formula; space group; theory; remark; result
hexagonal SrCuBi; P-6m2; PET-OMat-S (machine-learned potential); -; volume 28.5 Å³/atom
orthorhombic Zr2NbCo2; Immm; GGA-PBEsol; without LO-TO splitting; highest zone-center phonon 254 cm-1